DFT results

At the MACE-MPA-0 (machine-learned potential) level, MoN₂V (P3m1) (biaxial ε∥ = -1%, (0001) plane) shows an energy relative to the unstrained cell of 3.861 meV/atom and a mean in-plane stress, positive in tension of -6.675 GPa.
According to HSE06, wolframite-type O₄ScTa (biaxial ε∥ = -4.5%, (001) plane) has a computed band gap of 5.69 eV.
At the PBEsol level, Ge₃N₈SiSn₂ (Cm) (-1.2% uniaxial deformation along [001]) shows a lattice constant a of 10.30 Å, a lattice constant b of 5.939 Å, a lattice constant c of 5.929 Å, a density of 6.606 g/cm³, a mean distance to the nearest neighbour of 1.942 Å and a shortest distance from N to its first shell of neighbours of 1.886 Å.
At the r2SCAN level, C₄TaTi₄W₃ (Cm) ((001) biaxial strain, ε∥ = +3%, ε⊥ = 0) shows a mean distance to the nearest neighbour of 2.131 Å, a shortest distance from C to its first shell of neighbours of 2.103 Å and a longest distance from C to its first shell of neighbours of 2.199 Å.
At the HSE06@PBE level, AlO₃Y (R-3c) (-2.4% uniaxial deformation along [0001]) shows a computed smallest direct gap of 6.951 eV.
According to PBEsol, HfTaN2 (R3m) (on the lattice of HfZrN2) has a density of states within about 0.2 eV of the Fermi level of 0.469 states/eV per atom, a mean Fermi velocity of 4.792 10⁵ m/s, a Drude plasma energy (mean over directions) of 4.732 eV, a Drude plasma energy (in the basal plane) of 4.541 eV, a Drude plasma energy (along c) of 5.092 eV and a resistivity times mean free path, ρλ (mean over directions) of 12.16 10⁻¹⁶ Ω m².
According to PET-OMAD-S (machine-learned potential), HfTi3O8 (Cmmm) (+2% uniaxial strain along [100], other dimensions held) has an energy relative to the unstrained cell of 5.651 meV/atom and a uniaxial stress, positive in tension of 8.120 GPa.
According to SevenNet-l3i5 (machine-learned potential), Hf3Nb3Al2C4 (P3m1) (remark: without LO-TO splitting) has a highest zone-center phonon frequency of 656 cm⁻¹.
According to PBE, CSi₇ (P3m1) (-1.6% uniaxial deformation along [11-20]) has a mean transverse strain of 0.358 %.
According to PBE+D3(BJ), S₅Se₃Sn₄ (Cm) (uniaxially strained by +3% along [010], zero transverse strain) has a hole mass (harmonic mean over directions) of 0.747 m_e, an energy relative to the unstrained cell of 6.997 meV/atom and a uniaxial stress, positive in tension of 3.098 GPa.
At the PBE+D3(BJ) level, TaIrS4 (P2/m) shows a volume of 18.2 Å³ per atom.
According to SevenNet-0+D3(BJ) (machine-learned potential), ScIn2AlO6 (Cm) (+1% biaxial strain in the (010) plane) has a volume of 12.2 Å³ per atom.
At the PBEsol level, HfN₅Ti₂Zr₂ (R-3m) (-2% uniaxial deformation along [0001]) shows a lattice constant a of 3.138 Å, a lattice constant c of 37.44 Å, a density of 8.219 g/cm³, a mean distance to the nearest neighbour of 2.183 Å, a shortest distance from N to its first shell of neighbours of 2.143 Å and a longest distance from N to its first shell of neighbours of 2.268 Å.
According to SevenNet-0 (machine-learned potential), LiMg5O3F5 (R3m) (remark: without LO-TO splitting) has a highest zone-center phonon frequency of 630 cm⁻¹.
At the PBE level, AsMn₂O₆Sb (R3m) (biaxial ε∥ = +3%, (0001) plane) shows a volume of 13.7 Å³ per atom.
At the PBE level, Ce3HfO8 (P4/mmm) (at 4.5 GPa) (remark: doubtful) shows a mean electron effective mass of 7.23 electron masses.